DFT results

Within r2SCAN meta-GGA, BaMg4Zn2 in Cmmm is found to have an optical reflectivity R at 450 nm of 70 %, an optical reflectivity R at 550 nm of 66 %, an optical reflectivity R at 633 nm of 74 % and an optical reflectivity R at 650 nm of 75 %.

Within r²SCAN+rVV10, C₂₀H₁₇NO in No. 2 is found to have an energy above the convex hull of 167 meV per atom, an energy of cohesion of 5.22 eV/atom and a theoretical density of 1.34 g/cm^3.

Within r²SCAN shifted to the HSE06 gap + SOC, NaLi₂Bi₃S₆ (sodium lithium bismuth sulfide) in No. 12 is found to have a refractive index at 589 nm at 38° to the c axis of 3.48, a refractive index at 589 nm for light polarized at 51° to a of 4.04 and an index of refraction along b at a wavelength of 589 nm of 4.10.

CsPrZnTe₃ (cesium praseodymium zinc telluride) in No. 63 was studied in r²SCAN+rVV10, where its electron effective mass me* along the a direction equals 0.24 m0, its electron m* (∥ c) equals 1.1 m0 and its me*[010] equals 2.7 m0.

Within r2SCAN meta-GGA, VNi₉Ge₂ (vanadium nickel germanide) in No. 123 is found to have a G-modulus of 100 GPa, a Young's modulus of 262 GPa, a Poisson ratio of 0.30, a theoretical density of 9.14 g/cm^3, a hydrostatic bulk modulus of 222 GPa and a Ranganathan–Ostoja-Starzewski anisotropy index of 0.36.

Within r2SCAN meta-GGA, Ca2Pt4ZnAl3 in P-4m2 is found to have a mean Bader atomic volume of calcium of 13.3 Å^3, a mean Bader atomic volume of platinum of 30.3 Å^3, a mean Bader atomic volume of zinc of 14.0 Å^3 and a mean Bader atomic volume of aluminum of 7.4 Å^3.

Within r2SCAN meta-GGA, Y3AlC in Pm-3m is found to have a bare plasma frequency ωpl of 0.77 eV, a Fermi velocity vF (rms) of 2.49 ×10⁵ m/s and a product of resistivity and mean free path of 220 ×10⁻¹⁶ Ω m².

Within r2SCAN meta-GGA, PbFCl-type NdSeF is found to have a Bader partial charge averaged over Nd sites of 2.07 e, a Bader partial charge averaged over Se sites of -1.22 e and a Bader partial charge averaged over F sites of -0.85 e.

NaLi₂CeBr₆ (sodium lithium cerium bromide) in No. 146 was studied in r²SCAN+U, where its saturation magnetisation μ_0M_s equals 0.041 T.

Zr₄NiP (zirconium nickel phosphide) in No. 124 was studied in r2SCAN meta-GGA, where its D(EF) equals 0.84 per eV per atom.

Within r2SCAN meta-GGA, TcAl4 in Cm is found to have a Bader partial charge averaged over Tc sites of -4.46 e and a Bader partial charge averaged over Al sites of 1.11 e.

Within r²SCAN+rVV10, Br1 Ga1 H4 in No. 1 is found to have an electron effective mass mn* (density of states) of 2.7 m0, an effective density of states in the conduction band at 300 K of 1.1e+20 cm^-3, a splitting between the lowest and second-lowest conduction bands of 0.76 eV, a hole effective mass mh* of 1.5 m0, a mdh* of 3.8 m0 and an effective density of states at the valence band edge at 300 K of 1.9e+20 cm^-3.